Computed values

amorphous mixed oxide of indium, gallium and zinc in the atomic proportions 1:2:1, O atom (bonded to 3 Ga; 3.13 Å from the defect) at an O vacancy (charge 0; the missing O was bonded to 1 In, 1 Ga and 1 Zn; nearest metals In at 1.3 Å, Ga at 1.7 Å, Zn at 3.2 Å, In at 3.4 Å and Zn at 3.5 Å) by r2SCAN (remark: such values missed their lab check; a learned potential made the glass; includes a lasting rearrangement of the glass) => nuclear quadrupole coupling constant C_Q of ¹⁷O 5.45 MHz, η (EFG) 0.44
amorphous In-Ga-Zn oxide (In:Ga:Zn = 1:1:2), O atom (bonded to 1 In, 1 Ga and 2 Zn; 3.27 Å from the defect) at interstitial H (charge +1; as a hydroxyl; nearest metals Zn at 2.4 Å, Zn at 2.4 Å, Zn at 2.5 Å, In at 2.7 Å and Zn at 2.8 Å) by HSE06 on r2SCAN geometries (remark: such values missed their lab check; a learned potential made the glass; includes a lasting rearrangement of the glass) => nuclear quadrupole coupling constant C_Q of ¹⁷O 3.54 MHz
amorphous In-Ga oxide (In:Ga = 1:5), O atom (bonded to 3 Ga; 2.60 Å from the defect) at an O vacancy holding one H (charge -1; as H on metal; the missing O was bonded to 3 Ga; nearest metals Ga at 1.4 Å, Ga at 1.9 Å, Ga at 2.0 Å, Ga at 3.2 Å and Ga at 3.5 Å) by r2SCAN (remark: such values missed their lab check; a learned potential made the glass; metals trap two of the electrons, and in HSE06 such forms are almost never as stable as charge +1) => nuclear quadrupole coupling constant C_Q of ¹⁷O 4.04 MHz, η (EFG) 0.53
a-In-Zn-O (cation ratio In:Zn = 2:1), O atom (bonded to 2 In and 1 Zn; to 2 In and 2 Zn without the defect; 2.38 Å from the defect) at an O vacancy (charge 0; the missing O was bonded to 3 In and 1 Zn; nearest metals In at 1.6 Å, Zn at 1.8 Å, In at 2.0 Å, In at 2.9 Å and In at 3.7 Å) by HSE06 on r2SCAN geometries (remark: such values missed their lab check; a learned potential made the glass; includes a lasting rearrangement of the glass) => nuclear quadrupole coupling constant C_Q of ¹⁷O 4.49 MHz